Relaxed structures from a DFT study of interstitial B in a stack of amorphous HfO2 between TiN(001) electrodes

They can include metastable forms and reference structures, such as a clean host or a free molecule. Learned potentials proposed many of the starting structures, and made any amorphous part.

A periodic cell (BHf53N65O106Ti65), relaxed in r2SCAN:
290
Lattice="10.79 0 0 0 10.79 0 -0.3902 -0.1193 27.2244" pbc="T T T"
Ti 2.389 0.702 0.038
N 4.468 1.145 0.049
Ti 1.608 4.909 0.045
Ti 5.689 5.709 0.021
N 7.761 6.136 0.048
N 1.137 6.925 0.034
Ti 3.231 7.327 0.048
N 9.418 8.63 -0.001
N 0.309 0.299 0.056
Ti 6.525 1.663 0.061
N 8.613 1.978 0.06
Ti 10.684 2.303 0.08
Ti 8.156 4.053 0.055
Ti 9.837 6.537 0.084
Ti 7.307 8.13 0.061
Ti 0.741 9.024 0.098
Ti 4.857 9.869 0.072
Ti 9.061 10.761 0.109
N 2.384 0.721 2.124
Ti 4.458 1.136 2.127
N 6.527 1.563 2.128
Ti 8.608 1.973 2.144
N 10.687 2.377 2.118
Ti 1.983 2.785 2.09
N 4.041 3.216 2.081
Ti 6.108 3.625 2.087
N 8.187 4.049 2.121
Ti 10.277 4.467 2.083
N 1.556 4.862 2.11
Ti 3.606 5.289 2.089
N 5.694 5.704 2.086
Ti 7.77 6.128 2.135
N 9.848 6.533 2.143
Ti 1.138 6.931 2.138
N 3.213 7.357 2.106
Ti 5.293 7.779 2.126
N 7.354 8.198 2.119
Ti 9.431 8.599 2.082
Ti 2.799 9.433 2.061
N 4.864 9.853 2.133
Ti 6.928 10.288 2.069
N 9.022 10.69 2.141
Ti 0.311 0.312 2.155
N 0.724 9.017 2.153
N 0.301 0.308 4.248
N 4.449 1.138 4.243
Ti 6.525 1.54 4.243
N 8.599 1.963 4.238
Ti 10.678 2.377 4.208
N 1.963 2.793 4.213
Ti 4.032 3.215 4.201
N 6.108 3.624 4.204
Ti 8.188 4.043 4.22
N 10.263 4.455 4.217
Ti 1.555 4.859 4.222
N 3.622 5.281 4.214
Ti 5.692 5.701 4.208
N 7.773 6.117 4.229
Ti 3.205 7.364 4.215
N 5.285 7.777 4.211
Ti 7.361 8.202 4.234
N 9.432 8.607 4.244
N 2.793 9.437 4.237
Ti 4.86 9.848 4.237
N 6.939 10.267 4.233
Ti 2.377 0.718 4.257
Ti 9.845 6.54 4.256
N 1.133 6.944 4.258
Ti 0.721 9.032 4.254
Ti 9.015 10.67 4.253
Ti 0.282 0.319 6.344
N 6.521 1.538 6.343
Ti 8.577 1.966 6.331
Ti 1.948 2.787 6.328
N 4.029 3.203 6.332
Ti 6.107 3.591 6.309
N 8.182 4.028 6.325
Ti 10.266 4.45 6.328
N 5.704 5.695 6.29
Ti 7.796 6.099 6.334
N 3.206 7.359 6.298
Ti 5.298 7.8 6.289
N 7.37 8.189 6.346
N 0.713 9.032 6.347
N 2.364 0.724 6.364
Ti 4.448 1.139 6.374
N 10.664 2.381 6.355
N 1.545 4.867 6.351
Ti 3.628 5.269 6.352
N 9.857 6.522 6.362
Ti 1.122 6.948 6.368
Ti 9.45 8.596 6.386
Ti 2.787 9.434 6.412
N 4.865 9.853 6.362
Ti 6.938 10.267 6.379
N 9.006 10.676 6.379
Ti 5.729 5.709 8.34
Ti 3.299 7.312 8.304
Ti 2.321 0.796 8.427
Ti 6.519 1.526 8.409
Ti 4.029 3.292 8.416
N 6.101 3.605 8.356
Ti 8.189 3.964 8.392
N 10.259 4.443 8.423
Ti 1.5 4.768 8.4
Ti 9.836 6.476 8.424
N 5.298 7.773 8.408
Ti 7.354 8.21 8.415
Ti 0.658 9.129 8.386
Ti 4.897 9.782 8.438
N 0.274 0.361 8.47
N 4.421 1.163 8.537
N 8.545 1.946 8.487
Ti 10.638 2.402 8.514
N 1.933 2.803 8.468
N 3.659 5.288 8.467
N 7.79 6.086 8.48
N 1.133 6.919 8.54
N 9.472 8.599 8.544
N 2.784 9.382 8.546
Ti 8.98 10.693 8.476
N 6.928 10.23 8.557
B 1.693 6.653 9.922
O 8.127 4.001 10.431
O 5.726 5.712 10.361
O 0.628 9.518 10.423
O 10.348 2.313 10.479
O 7.639 8.123 10.49
O 2.428 0.536 10.602
O 6.481 1.296 10.567
O 4.016 3.372 10.595
O 9.731 6.423 10.644
O 4.761 10.009 10.635
Hf 4.375 1.393 10.71
Hf 3.807 5.464 10.723
Hf 7.686 5.948 10.664
Hf 2.723 9.04 10.708
O 8.951 10.708 10.685
O 1.221 7.365 11.075
Hf 0.301 0.634 11.229
Hf 9.831 8.443 11.215
Hf 8.273 2.17 11.256
Hf 6.774 9.863 11.282
O 3.836 7.458 11.399
Hf 0.533 5.692 12.233
O 8.389 9.051 12.616
O 7.571 6.083 12.695
O 5.837 8.563 12.669
O 1.299 1.407 12.804
O 4.155 1.623 12.764
O 9.613 1.579 12.811
O 7.226 3.029 12.765
O -0.062 9.894 12.804
O 7.032 0.312 12.936
O 1.853 4.065 12.91
O 4.244 5.405 12.852
O 2.603 9.273 12.867
O 9.979 4.379 12.994
O 10.298 7.356 13.017
Hf 4.115 7.54 13.364
Hf 3.76 3.595 13.635
O 1.832 6.629 13.617
Hf 2.781 0.419 13.737
Hf 7.359 7.777 13.841
Hf 8.999 10.675 13.818
Hf 7.817 4.457 13.887
Hf 0.383 2.902 13.958
Hf 0.832 8.47 14.161
O 5.633 7.181 14.729
O 4.446 10.291 14.711
Hf 6.119 0.735 14.753
O 2.438 2.249 14.808
O 7.445 9.443 15.014
O 5.014 2.354 15.1
O 8.057 1.202 15.173
O 6.349 4.68 15.184
O 3.014 7.9 15.234
O 1.775 10.156 15.198
O 9.979 9.566 15.316
O 9.031 3.851 15.376
O 3.474 4.529 15.445
O 0.633 4.65 15.415
O 8.27 6.545 15.398
O -0.078 1.533 15.473
Hf 2.106 6.003 15.637
O 0.372 7.189 15.974
Hf 9.806 5.494 16.434
Hf 6.283 6.213 16.424
Hf 3.81 9.438 16.467
Hf 3.571 2.635 16.579
O 6.196 -0.043 16.726
Hf 9.057 2.285 16.656
Hf 0.432 10.632 16.659
Hf 8.035 9.626 16.953
O 3.314 0.692 17.073
O 4.846 7.79 17.144
O 9.355 0.412 17.412
O 7.388 2.414 17.68
O 10.237 3.636 17.697
O 7.731 5.256 17.733
O 2.195 6.365 17.701
O 2.005 9.315 17.725
O 5.059 5.218 17.831
O 7.308 7.868 17.859
O 4.965 2.536 18.024
O 2.404 3.605 17.988
O 10.148 9.101 18.001
O 1.042 1.113 18.123
O 10.086 6.367 18.316
Hf 0.821 7.714 18.449
O 4.506 9.899 18.507
Hf 5.961 0.837 18.668
Hf 6.429 3.856 18.694
O 7.575 10.422 18.849
Hf 3.331 5.22 18.965
Hf 2.688 0.123 19.059
Hf 0.711 2.895 19.127
Hf 5.404 8.103 19.07
Hf 8.339 6.528 19.416
Hf 9.54 10.387 19.604
O 9.755 1.61 19.789
O 3.836 7.049 19.96
O 6.845 2.125 20.079
O 6.409 6.642 20.103
O 0.716 10.096 20.124
O 4.45 1.032 20.205
O 4.725 4.213 20.245
O 8.658 8.501 20.204
O 7.637 4.551 20.263
O 1.974 1.653 20.43
O 2.086 4.367 20.411
O 1.177 7.1 20.355
O 10.357 3.836 20.55
O 5.969 9.358 20.622
O 3.065 9.661 20.767
Hf 8.553 2.809 20.873
O 9.384 6.277 21.204
Hf 3.452 2.854 21.488
Hf 0.455 5.382 21.489
Hf 5.763 5.384 21.685
Hf 1.519 0.003 21.845
Hf 2.792 7.652 21.752
Hf 7.66 9.076 21.849
Hf 4.724 10.456 21.814
O 9.063 10.637 21.8
O 3.305 0.975 22.571
O 6.659 7.252 22.65
O 4.982 3.513 22.712
O 4.174 6.178 22.67
O 8.425 2.383 22.788
O 1.722 6.248 22.818
O 4.272 8.678 22.782
O 1.707 9.125 22.922
O 0.537 1.23 23.05
O 2.226 3.554 22.951
O 7.093 4.798 23.03
O 6.442 10.394 22.964
O 10.085 4.817 23.113
Hf 8.555 6.209 23.064
O 9 8.216 23.112
Hf 9.431 0.992 23.593
Hf 2.954 5.231 24.294
Hf 5.165 7.556 24.298
Hf 5.931 3.596 24.605
Hf 1.721 2.386 24.655
O 5.113 5.553 24.994
O 3.074 7.255 24.988
Hf 2.317 9.271 24.959
O 8.559 10.521 24.964
O 6.103 1.614 25.074
O 10.349 2.301 25.064
O 3.604 3.304 25.1
Hf 9.838 4.312 25.094
O 1.191 4.557 25.149
O 9.245 6.388 25.058
O 6.933 8.28 25.12
Hf 9.198 8.475 25.123
O 4.535 9.541 25.13
Hf 6.387 10.447 25.067
O 2.115 0.5 25.163
O 7.856 3.883 25.244
O 0.332 8.925 25.218
N 1.596 2.634 27.071
N 5.717 3.552 27.064
N 2.419 9.289 27.134
Ti 3.661 3.087 27.205
N 9.892 4.331 27.202
N 3.228 5.177 27.176
N 4.906 7.651 27.196
N 6.555 10.205 27.18
